First-principles data

vdW-DF2 gives ClF3 on unpassivated, bare Rh(111) (coverage 1.01 per nm², reacted: split into Cl (on Rh) and 3 × F (on Rh), 3 Cl-F bonds opened) (remark: the same calculation in r2SCAN+rVV10 missed its lab check) an energy change on reactive adsorption of the gas-phase molecule (negative if exothermic) of -7.59 eV.